DFT results

At the r2SCAN level, triclinic V₂Ti₂O₇(120) surface (P1̄, #2) shows an ionization potential of 5.0 eV. According to r2SCAN+rVV10, monoclinic Sn₂Mg₂As₃P(301̄) surface (C2, #5) has an ionization potential of 5.3 eV. According to r2SCAN+rVV10, tetragonal Al₂TeS₂(110) surface (I4₁md, #109) has an ionization potential of 5.6 eV. According to r2SCAN, tetragonal YBiP₂O₈(100) surface (I4̄m2, #119) has an ionization potential of 7.6 eV. At the r2SCAN level, tetragonal Al₃AgAs₂Se₂(001) surface (P4̄m2, #115) shows an ionization potential of 5.5 eV. At the r2SCAN level, orthorhombic ZnBa₂Sb₂(010) surface (Ibam, #72) shows an ionization potential of 2.9 eV. According to r2SCAN, rhombohedral ZnHgSeS(112̄0) surface (R3m, #160) has an ionization potential of 5.9 eV. According to r2SCAN, triclinic magnesium metasilicate(001) surface (P1̄, #2) has an ionization potential of 7.3 eV. At the r2SCAN level, trigonal Be₂CaAs₂(101̄1) surface (P3̄m1, #164) shows an ionization potential of 3.9 eV. According to r2SCAN, tetragonal LaCa₂KF₈(111) surface (P4/mmm, #123) has an ionization potential of 8.1 eV. At the r2SCAN+rVV10 level, orthorhombic PtCs₂Te₂(011) surface (Immm, #71) shows an ionization potential of 3.0 eV. At the r2SCAN level, monoclinic Ga₄In₂O₉(100) surface (C2/m, #12) shows an ionization potential of 7.0 eV. According to r2SCAN, rhombohedral YRbO₂(101̄4) surface (R3̄m, #166) has an ionization potential of 3.8 eV. According to r2SCAN, trigonal In₂Sc₄O₉(011̄2) surface (P3̄c1, #165) has an ionization potential of 5.8 eV. According to r2SCAN+rVV10, the (001) surface of BaZrN2 (P4/nmm) has an ionization potential of 2.3 eV. At the r2SCAN level, orthorhombic GaNd₃O₆(110) surface (Cmc2₁, #36) (remark: 4f levels left out) shows an ionization potential of 5.2 eV. At the r2SCAN+rVV10 level, rhombohedral Sb₂Te₂S(0001) surface (R3̄m, #166) shows an ionization potential of 5.0 eV. At the r2SCAN level, the (102) surface of AgZn2AlTe4 (I-42m) shows an ionization potential of 5.4 eV. At the r2SCAN+rVV10 level, monoclinic K₂Sb₄S₇(110) surface (C2/c, #15) shows an ionization potential of 5.3 eV. According to r2SCAN, tetragonal ZnCu₂Sr₂O₂S₂(105) surface (I4/mmm, #139) has an ionization potential of 3.5 eV. According to r2SCAN+D4, rhombohedral gallium germanium telluride(0001) surface (R3̄m, #166) has an ionization potential of 5.2 eV. According to r2SCAN+rVV10, monoclinic GeSiSe₃(001) surface (C2/m, #12) has an ionization potential of 5.2 eV. According to r2SCAN+rVV10, monoclinic SnSc₂Te₄(100) surface (C2/m, #12) has an ionization potential of 4.6 eV. According to r2SCAN, the (001) surface of CuGa2AsS2 (I-4m2) has an ionization potential of 5.0 eV. At the r2SCAN level, cubic holmium orthoaluminate(110) surface (Pm3̄m, #221) (remark: 4f levels left out) shows an ionization potential of 6.9 eV. At the r2SCAN level, monoclinic GeSi₂O₆(001) surface (C2, #5) shows an ionization potential of 8.8 eV. According to r2SCAN+rVV10, rhombohedral CuSiAsS(112̄0) surface (R3m, #160) has an ionization potential of 5.0 eV. According to r2SCAN, monoclinic FeBa₂O₄(001) surface (P2₁/c, #14) has an ionization potential of 3.1 eV. At the r2SCAN+rVV10 level, orthorhombic Ag₂Tl₂GeTe₄(010) surface (Fmm2, #42) shows an ionization potential of 4.5 eV. According to r2SCAN+rVV10, orthorhombic tetraindium tritelluride(010) surface (Pnnm, #58) has an ionization potential of 4.9 eV. According to r2SCAN, tetragonal zirconium orthogermanate(001) surface (I4₁/a, #88) has an ionization potential of 7.8 eV. According to r2SCAN, orthorhombic silicon monoselenide(010) surface (Pmna, #53) has an ionization potential of 4.9 eV.